| Formula | Space group | System | Method | Remark | Result |
|---|---|---|---|---|---|
| one Ne atom on free-standing graphene with a 16-atom hole (four rings, fused as in pyrene) whose 10 rim atoms are replaced by O | - | - | HSE06-D3(BJ) on r2SCAN+rVV10 geometries | r2SCAN+rVV10 missed its lab check on the few such cases measured | E_ads (physisorption, negative = bound) -0.030 eV |
| bare W(110) slab | - | N atom (bonded to 3 C, and to W of the surface) of intact adsorbed NEt3, 0.88 nm⁻² coverage | r2SCAN+rVV10 | - | N–C bond length 1.50 angstrom; adsorbate–substrate bond distance d(N–W) 2.49 angstrom; height z (z = 0 at the top heavy atom of the adsorbate-free surface) 2.6 angstrom |
| amorphous In-Ga-Zn oxide (In:Ga:Zn = 10:1:1) | - | In atom (bonded to 6 O; 3.06 Å from the defect) at interstitial H (charge -1; as a hydroxyl; nearest metals In at 2.7 Å, In at 2.8 Å, In at 2.8 Å, In at 3.0 Å and In at 3.0 Å) | HSE06 on r2SCAN geometries | such values missed their lab check, which had only other elements; a learned potential made the glass; metals trap two of the electrons, and in HSE06 such forms are almost never as stable as charge +1; includes a lasting rearrangement of the glass | quadrupole coupling constant C_Q of ¹¹⁵In 196 MHz |
| Ga7AlAs8 | F-43m | Cd on Al's site, an ordered alloy | DFT-r2SCAN | - | cadmium Bader net charge at a total defect charge of -1 0.51 e |
| β-Si3N4(0001) slab terminated by 6.0 NH2 and 6.0 NH per square nanometer of surface | - | N atom (in C8H21N3Ta; bonded to 2 H and Ta) of the adsorbed product of the step N-Ta(NtBu)(NEt2)2* + NH3 → N-Ta(NtBu)(NH2)(NEt2)* + HNEt2 (earlier: Ta(NtBu)(NEt2)3 binds at N-H and loses NEt2 as HNEt2), 0.67 nm⁻² coverage | HSE06 ΔSCF on r2SCAN+rVV10 geometries | not checked against measurements; the product may have lower forms | ΔBE(N 1s) vs. gas-phase NH3 (reference N bonded to 3 H) -2.96 eV |
| ferroelectric Pca2_1 Hf0.5Zr0.5O2(001) film sandwiched between W(110) electrodes under short-circuit conditions | - | film of 8 cation layers, cation-ordered alloy, lattice-matched bcc W, sharp interfaces and one domain, cubic fluorite as the P = 0 reference, first metal plane of the top electrode made of Ta | LDA on r2SCAN+rVV10 geometries | not checked against measurements; such voltages were far off in lab checks, mostly with the wrong sign | V_built-in (top-electrode minus bottom-electrode electron barrier, zero electric displacement) -0.30 V |
| sapphire (Al2O3) | - | complex formed by the H interstitial and Y at the Al position (H(i)–Y(Al)), charge 0, spin 1/2, about C1 symmetry, nucleus: O with 4 Al at 1.86 to 1.98 Å and 1 H at 2.01 Å, 2.01 Å from the atom with the most spin | DFT-HSE06 | this charge is never the stable one | isotropic hyperfine parameter a for ¹⁷O -42.7 MHz; anisotropic ¹⁷O hyperfine coupling constant b (A∥ = a + 2b) -10.3 MHz; CQ(¹⁷O) 2.31 MHz; EFG asymmetry parameter η 0.55; net unpaired spin inside the atomic Voronoi polyhedron 0.056 electrons; s contribution to the site's PAW-sphere spin magnetisation 0.005 electrons |
| fluorinated monoclinic HfO2(001), with 7.6 bridging F per nm² | - | C atom (bonded to O and Mo; one of 6 alike) of intact adsorbed Mo(CO)6, coverage 0.95 per nm² | HSE06 ΔSCF on r2SCAN+rVV10 geometries | not checked against measurements; one of several forms of this termination; the surface is metastable, as it has a lower form | C 1s XPS binding-energy shift w.r.t. C bonded to O and Mo in gas-phase hexacarbonylmolybdenum(0) 0.22 eV |
| aqueous-phase Si–N bond cleavage of Si(OSiH3)(NH2)2–NHSiH3 (silicon oxynitride cluster) by HF alongside H3PO4 | - | 1 M pre-complexed etchant, +3 explicit H2O, associative route | LC-ωPBE-D3(BJ)/SMD//B3LYP-D4 | this method missed its lab check | ΔG(separated reactants → adduct Int4) at 25 °C -116.3 kJ/mol; relative free energy ΔG of the Si–N bond-breaking transition state TS5 at 25 °C (separated reactants taken as zero) -77.2 kJ/mol; relative Gibbs energy of the post-reaction complex (25 °C, separated reactants as zero) -94.8 kJ/mol |
| GaH2(CH3) + SiH4 → GaH3 + SiH3CH3 (gas-phase ligand exchange) | - | - | transition-state theory with Eckart tunneling on ωB97M-V//ωB97X-D3(BJ) | not checked against measurements | decadic logarithm of the fraction of reactive collisions in the infinite-pressure limit at 100 °C -20.6; decadic logarithm of the fraction of reactive collisions in the infinite-pressure limit at 200 °C -17.1; decadic logarithm of the fraction of reactive collisions in the infinite-pressure limit at 300 °C -14.8; decadic logarithm of the fraction of reactive collisions in the infinite-pressure limit at 400 °C -13.2 |
| La-doped monoclinic HfO2 (P21/c) with La on 12.5% of cation sites and charge-compensating vacancies on 3.12% of O sites | - | Hf28La4O62 SQS supercell, one configuration, matched to the polar phase's (001) plane at 0% biaxial strain, own lowest-energy orientation | DFT-PBEsol | not checked against measurements | energy difference from the polar Pca2_1 film, E − E_film(Pca2_1) -10.2 meV per formula unit |
| reaction MoH2Cp2* → MoH2(cyclo[CCHCHCHCH])(Cp)* + H* on Mo(110) | - | - | harmonic transition-state theory on RPBE//rev-vdW-DF2 | it probably has a faster way to split | reactive sticking coefficient at 300 °C (log10) 0.0 |
| a-InGaZnO4 | - | O atom (bonded to 3 In; 2.67 Å from the defect) at an O vacancy with one H 2.3 Å away (charge +1; as H on metal; the missing O was bonded to 1 In, 1 Ga and 2 Zn; the metals nearest to the vacant site are Ga at 2.0 Å, Zn at 2.2 Å, Zn at 2.4 Å, In at 3.0 Å and Ga at 3.1 Å) | DFT-r2SCAN | such values missed their lab check; a learned potential made the glass | C_Q(¹⁷O) 4.87 MHz; EFG asymmetry parameter η 0.53 |
| Al(CH3)2Cl* → Al(CH3)2* + Cl* on Ta-precovered, Al-terminated Al3Ta(110) (17.9 Ta/nm²) | - | slab area 1.4 × 10⁻¹⁴ cm² per cell | r2SCAN+rVV10//rev-vdW-DF2 | the same calculation in rev-vdW-DF2 missed its lab check on clean surfaces' barriers; the clean surface was searched harder than the layer; no saddle was found on the path; the clean surface's value is doubtful | adsorbate-induced change in the proposed pathway's maximum energy with respect to the clean surface (gas reference) -2.81 eV |
| wurtzite AlN | P63mc | C on Al's site, net spin 0 μB at charge +1 and 1 μB at charge 0 | HISS | such values missed their lab check | lattice relaxation energy in charge state +1, starting from the relaxed structure of charge state 0 1.43 eV |
| gaseous TiCl4(thf) | - | name: tetrachloro(tetrahydrofuran)titanium | binary-encounter-Bethe (BEB) theory on G0W0 levels//ωB97X-D3(BJ) | not checked against measurements | σ_max (total electron-impact ionization) 29.6 Å²; position of the maximum in the electron ionisation cross-section 73 eV |
| interstitial Pt impurity in hydrogenated silicon nitride dielectric (amorphous SiN:H, [H] = 20 at.%) | - | q = 0, average of the lowest-energy sites of the cells | r2SCAN+rVV10 on r2SCAN geometries | not checked against measurements; the glass is a bond-switching model; the glass settled further in some cells | E_sol (ref. bulk Pt) 0.20 eV; formation energy with μ_Pt set to the energy of an isolated Pt atom -5.91 eV |
| gaseous TiPhCl3 | - | name: trichloro(phenyl)titanium | binary-encounter-Bethe (BEB) theory on G0W0 levels//ωB97X-D3(BJ) | not checked against measurements | σ_max (total electron-impact ionization) 27.3 Å²; position of the maximum in the electron ionisation cross-section 71 eV |
| InP | - | Na at the In position (Na(In)), charge -1, spin 1/2, about C3v symmetry, nucleus: In with 4 P at 2.55 to 2.56 Å, 6.18 Å from the atom with the most spin, mean of 3 alike | DD-PBE0 on HSE06 geometries | the isotropic part lacks core polarization | Fermi contact hyperfine parameter a of ¹¹⁵In -3.57 MHz; ¹¹⁵In anisotropic HF coupling A_aniso (A∥ = A_iso + 2A_aniso) 4.08 MHz |
| β-Ga2O3 (space group C2/m) doped with 1.6×10²¹ cm⁻³ Mn (4.17% substitution on the Ga sublattice) | - | charge-neutral periodic doping, site bonded to 6 oxygen atoms, cell fixed to the undoped r2SCAN lattice, dopant site symmetry m, no spin-orbit interaction | DFT-r2SCAN | not checked against measurements; another form is close in energy, and other methods may prefer it | computed centre of the lowest majority-spin Mn d defect level in the gap relative to the valence-band edge 1.81 eV; computed bottom of the lowest majority-spin Mn d level in the gap (above the valence band edge) 1.74 eV; computed top of the lowest majority-spin Mn-d gap state relative to the VBM 1.88 eV; occupation of the lowest majority-spin Mn d level in the band gap 100 %; share on Mn of the lowest majority-spin Mn d level in the gap 60 % |
| bare Cu(100) | - | band of the symmetric Cu-N stretch of N bonded to two C and two Cu (mixed with the motion of the slab's own bonds; one mode per cell) at the reacting site after the step SiMe3(NMe2) → SiMe3* + NMe2*, 1.0 nm² cell | rev-vdW-DF2 | such values missed their lab check in r2SCAN+rVV10; the product may have lower forms | vibrational frequency in the harmonic approximation 295 cm^-1 |
| reaction Ir(cod)(Cp)* → Ir(cyclo[CCHCHCHCH])(cod)* + H* on Ir(211) precovered with 1.6 (Cp) per nm² | - | 1.82 nm² cell, cod: 1,5-cyclooctadiene | harmonic transition-state theory on optB88-vdW//rev-vdW-DF2 | the same calculation in rev-vdW-DF2 missed its lab check on clean surfaces' barriers; an adsorbate's ring lies on the surface, and has nearly left its metal; the barrier may be far too high, as the path may not begin at the reactant's lowest pose; may be too fast, as any rise to the separated fragments isn't counted | log10(kf/s⁻¹) at 200 °C 4.1; log10(kf/s⁻¹) at 300 °C 5.6; log10(kf/s⁻¹) at 400 °C 6.6 |
| o-ZrO2 (Pca2₁, polar) | - | film constrained in plane to the (101) net of the polar phase, biaxially strained by 0%, in its own energetically favored orientation | HSE06 on r2SCAN+rVV10 geometries | not checked against measurements | energy difference from the polar Pca2_1 film, E − E_film(Pca2_1) 0.0 meV per formula unit |
| amorphous Ga-Zn oxide (Ga:Zn = 2:1) | - | H atom (of a hydroxyl; nearest O at 0.972 and 2.18 Å; its O has Ga at 1.88 Å (which has 5 O), Zn at 2.01 Å (5 O)) at interstitial H (charge -1; as a hydroxyl; nearest metals Ga at 2.4 Å, Zn at 2.5 Å, Zn at 2.7 Å, Ga at 3.2 Å and Ga at 3.2 Å) | HSE06 on r2SCAN geometries | such values missed their lab check, which had only other elements; a learned potential made the glass; metals trap two of the electrons | C_Q(²H) 0.276 MHz; EFG asymmetry parameter η 0.06 |